First-principles data

We ran r2SCAN with spin–orbit coupling on C12H11Cl2N3Zn [P-1] and found that its spin splitting ΔEVB is 0.00 meV, its α (VB spin splitting) is 0.00 eV Å, its conduction band spin-splitting energy is 0.00 meV and its spin-splitting coefficient α for conduction electrons is 0.00 eV Å.